| Formula | Case | Method | Remark | E$_{IS}$ relative to isolated DB⁰ + H$_{2}$(g) + h⁺ at the Si$_{0.75}$Ge$_{0.25}$ VBM [eV] |
|---|---|---|---|---|
| a Ge dangling bond (backed by three Si) near the interface of SiO2 on relaxed Si0.75Ge0.25(001) | 0.5 Å into the Si0.75Ge0.25 from interface 2, total charge +1, reaction: Ge-H + H in a bond of the channel → bare Ge + H2 | HISS | one path at one site in one model; the reactants have a lower arrangement; the same calculation in HSE06 missed its lab check | -0.14 |